Simulation summary

DFT (PBE) run on BaMgAu (space group Pnma) finished: crystallographic density D_x = 6.63 g/cm³, energy above the convex hull of competing phases = -23 meV atom⁻¹, cohesive energy = 2.71 eV/atom, total DOS at the Fermi energy = 0.79 per eV per atom
r2SCAN meta-GGA run on YCo3Pt2 (space group P6/mmm) finished: crystallographic density D_x = 11.61 g/cm³, cohesive energy = 5.34 eV/atom, total DOS at the Fermi energy = 0.933 per eV per atom
r²SCAN+rVV10 run on I1 O2 Tl5 (space group P2_1/m) finished: crystallographic density D_x = 9.23 g/cm³, energy above the convex hull of competing phases = 38 meV atom⁻¹, cohesive energy = 3.02 eV/atom
DFT (PBE) run on Heusler DyPd2Sb finished: crystallographic density D_x = 10.43 g/cm³, energy above the convex hull of competing phases = 81 meV atom⁻¹, total DOS at the Fermi energy = 0.32 per eV per atom
r²SCAN+rVV10 run on tetradymite-type Bi2Te2Se (space group R-3m) finished: crystallographic density D_x = 7.56 g/cm³, energy above the convex hull of competing phases = -12 meV atom⁻¹, cohesive energy = 2.91 eV/atom; vs measured: density = 8.08 g/cm³ (kawazulite, calculated from X-ray cell)
r2SCAN meta-GGA run on Co2 Ga2 La1 (space group I4/mmm) finished: crystallographic density D_x = 7.39 g/cm³, energy above the convex hull of competing phases = 145 meV atom⁻¹, cohesive energy = 4.16 eV/atom, total DOS at the Fermi energy = 0.58 per eV per atom
r²SCAN+U run on FeTi(BO3)2 (space group P-3) finished: crystallographic density D_x = 3.33 g/cm³, energy above the convex hull of competing phases = 77 meV atom⁻¹
DFT-LDA run on Al2 Be3 C8 Si5 (space group R3m) finished: crystallographic density D_x = 3.10 g/cm³
r²SCAN+U run on F6 Mo2 Na1 (space group Cmme) finished: crystallographic density D_x = 3.49 g/cm³, energy above the convex hull of competing phases = 301 meV atom⁻¹, total DOS at the Fermi energy = 0.10 per eV per atom
r2SCAN meta-GGA run on Co4 Mn1 Sc3 (space group Im-3m) finished: crystallographic density D_x = 6.19 g/cm³, cohesive energy = 4.51 eV/atom, total DOS at the Fermi energy = 0.493 per eV per atom
r2SCAN meta-GGA run on Ni12P5 (space group I4/m) finished: crystallographic density D_x = 7.79 g/cm³, energy above the convex hull of competing phases = -2 meV atom⁻¹, cohesive energy = 4.77 eV/atom, total DOS at the Fermi energy = 0.55 per eV per atom; vs measured: density = 7.64 g/cm³ (X-ray)
DFT (PBE) run on K2CrCl4 (space group Cmce) finished: crystallographic density D_x = 2.30 g/cm³, energy above the convex hull of competing phases = 32 meV atom⁻¹, cohesive energy = 3.24 eV/atom
r2SCAN meta-GGA run on Fe7Co8Sb (space group Pm-3m) finished: crystallographic density D_x = 8.53 g/cm³, energy above the convex hull of competing phases = 59 meV atom⁻¹, cohesive energy = 4.71 eV/atom, total DOS at the Fermi energy = 0.40 per eV per atom
r²SCAN+U+rVV10 run on Cr1 F5 In1 (space group C2/c) finished: crystallographic density D_x = 4.33 g/cm³, energy above the convex hull of competing phases = 89 meV atom⁻¹
r²SCAN+rVV10 run on Cu2 O3 Sr1 (space group Cmmm) finished: crystallographic density D_x = 5.60 g/cm³, energy above the convex hull of competing phases = 8 meV atom⁻¹, cohesive energy = 4.71 eV/atom
r2SCAN meta-GGA run on Fe2 O5 Sr2 (space group Pmc2_1) finished: crystallographic density D_x = 5.00 g/cm³, energy above the convex hull of competing phases = 8 meV atom⁻¹, cohesive energy = 5.39 eV/atom